HSE06 hybrid DFT predicts that substitutional Ca on the Ga site next to substitutional Fe on the Ga site (Ca_Ga–Fe_Ga) in hexagonal GaN (ground-state configuration in each charge state) (remark: not checked against measurements) has a thermodynamic transition level ε(+1/0) relative to the valence band maximum at a hydrostatic volumetric strain of -1.5% of 0.065 eV, a thermodynamic transition level ε(+1/0) relative to the valence band maximum at a hydrostatic volumetric strain of +1.5% of 0.094 eV, a defect level E(+1/0) − Ev, (001) biaxial strain of -2% of 0.004 eV, a defect level E(+1/0) − Ev, (001) biaxial strain of +2% of 0.055 eV, a (+1/0) charge transition level above the VBM at -1% strain under uniaxial stress along [100], most favorable defect orientation of 0.030 eV and a (+1/0) charge transition level above the VBM at +1% strain under uniaxial stress along [100], most favorable defect orientation of 0.063 eV. HSE06 hybrid DFT gives substitutional Mo on the Sn site (Mo_Sn) in rutile SnO2 [#136] (ground-state configuration in each charge state) (remark: the supercell may bias an open shell's anisotropy; not checked against measurements) a thermodynamic transition level ε(+2/+1) relative to the valence band maximum at a hydrostatic volumetric strain of -1.5% of 1.231 eV, a thermodynamic transition level ε(+2/+1) relative to the valence band maximum at a hydrostatic volumetric strain of +1.5% of 1.242 eV, a defect level E(+2/+1) − Ev, (001) biaxial strain of -2% of 1.175 eV, a defect level E(+2/+1) − Ev, (001) biaxial strain of +2% of 1.336 eV, a CTL (+2/+1) referenced to the valence band edge at -1% strain, uniaxial loading along [100] of 1.230 eV and a CTL (+2/+1) referenced to the valence band edge at +1% strain, uniaxial loading along [100] of 1.245 eV. HSE06 hybrid DFT predicts that Pt on Al's site in alpha-Al2O3 [R-3c] (in its lowest form at each charge) (remark: the supercell may bias an open shell's anisotropy; not checked against measurements) has a thermodynamic transition level ε(0/-1) relative to the valence band maximum at a hydrostatic volumetric strain of -1.5% of 4.870 eV, a thermodynamic transition level ε(0/-1) relative to the valence band maximum at a hydrostatic volumetric strain of +1.5% of 4.704 eV, a defect level E(0/-1) − Ev, (001) biaxial strain of -2% of 4.924 eV, a defect level E(0/-1) − Ev, (001) biaxial strain of +2% of 4.434 eV, a (0/-1) charge transition level above the VBM at -1% strain under uniaxial stress along [100], most favorable defect orientation of 4.842 eV and a (0/-1) charge transition level above the VBM at +1% strain under uniaxial stress along [100], most favorable defect orientation of 4.756 eV. HSE06 hybrid DFT gives substitutional Zn on the Cu site next to a vacancy on the O sublattice (Zn_Cu–V_O) in cuprite Cu2O (ground-state configuration in each charge state) (remark: the supercell may bias an open shell's anisotropy; not checked against measurements) a thermodynamic transition level ε(0/-1) relative to the valence band maximum at a hydrostatic volumetric strain of -1.5% of 1.897 eV, a thermodynamic transition level ε(0/-1) relative to the valence band maximum at a hydrostatic volumetric strain of +1.5% of 1.845 eV, a charge transition level ε(0/-1) relative to the VBM at -2% biaxial strain in the (001) plane, most favorable defect orientation of 1.815 eV, a charge transition level ε(0/-1) relative to the VBM at +2% biaxial strain in the (001) plane, most favorable defect orientation of 1.747 eV, a (0/-1) charge transition level above the VBM at -1% strain under uniaxial stress along [110], most favorable defect orientation of 1.845 eV and a (0/-1) charge transition level above the VBM at +1% strain under uniaxial stress along [110], most favorable defect orientation of 1.842 eV. HSE06 hybrid DFT gives substitutional B on the C site next to a Si-on-C antisite (B_C–Si_C) in 4H-SiC (ground-state configuration in each charge state) (remark: not checked against measurements) a thermodynamic transition level ε(0/-1) relative to the valence band maximum at a hydrostatic volumetric strain of -1.5% of 1.515 eV, a thermodynamic transition level ε(0/-1) relative to the valence band maximum at a hydrostatic volumetric strain of +1.5% of 1.446 eV, a defect level E(0/-1) − Ev, (001) biaxial strain of -2% of 1.617 eV, a defect level E(0/-1) − Ev, (001) biaxial strain of +2% of 1.207 eV, a (0/-1) charge transition level above the VBM at -1% strain under uniaxial stress along [100], most favorable defect orientation of 1.543 eV and a (0/-1) charge transition level above the VBM at +1% strain under uniaxial stress along [100], most favorable defect orientation of 1.452 eV. HSE06 hybrid DFT gives Sn on Hf's site next to interstitial Li in monoclinic HfO2 [P21/c] (in its lowest form at each charge) (remark: not checked against measurements) a thermodynamic transition level ε(+1/-1) relative to the valence band maximum at a hydrostatic volumetric strain of -1.5% of 4.415 eV, a thermodynamic transition level ε(+1/-1) relative to the valence band maximum at a hydrostatic volumetric strain of +1.5% of 4.162 eV, a defect level E(+1/-1) − Ev, (001) biaxial strain of -2% of 4.602 eV, a defect level E(+1/-1) − Ev, (001) biaxial strain of +2% of 3.999 eV, a CTL (+1/-1) referenced to the valence band edge at -1% strain, uniaxial loading along [100] of 4.339 eV and a CTL (+1/-1) referenced to the valence band edge at +1% strain, uniaxial loading along [100] of 4.218 eV. HSE06 hybrid DFT predicts that substitutional Sn on the In site next to interstitial H (Sn_In–H_i) in zinc-blende InP [#216] (ground-state configuration in each charge state) (remark: the pair may not be bound) has a thermodynamic transition level ε(+2/0) relative to the valence band maximum at a hydrostatic volumetric strain of -1.5% of 0.717 eV, a thermodynamic transition level ε(+2/0) relative to the valence band maximum at a hydrostatic volumetric strain of +1.5% of 0.769 eV, a charge transition level ε(+2/0) relative to the VBM at -2% biaxial strain in the (001) plane, most favorable defect orientation of 0.648 eV, a charge transition level ε(+2/0) relative to the VBM at +2% biaxial strain in the (001) plane, most favorable defect orientation of 0.662 eV, a (+2/0) charge transition level above the VBM at -1% strain under uniaxial stress along [110], most favorable defect orientation of 0.680 eV and a (+2/0) charge transition level above the VBM at +1% strain under uniaxial stress along [110], most favorable defect orientation of 0.721 eV. HSE06 hybrid DFT gives Al on a lattice site next to S on a lattice site (Al_C–S_C) in C [#227] (ground-state configuration in each charge state) a thermodynamic transition level ε(+1/0) relative to the valence band maximum at a hydrostatic volumetric strain of -1.5% of 4.059 eV, a thermodynamic transition level ε(+1/0) relative to the valence band maximum at a hydrostatic volumetric strain of +1.5% of 3.931 eV, a charge transition level ε(+1/0) relative to the VBM at -2% biaxial strain in the (001) plane, most favorable defect orientation of 3.845 eV, a charge transition level ε(+1/0) relative to the VBM at +2% biaxial strain in the (001) plane, most favorable defect orientation of 3.304 eV, a (+1/0) charge transition level above the VBM at -1% strain under uniaxial stress along [110], most favorable defect orientation of 3.946 eV and a (+1/0) charge transition level above the VBM at +1% strain under uniaxial stress along [110], most favorable defect orientation of 3.712 eV.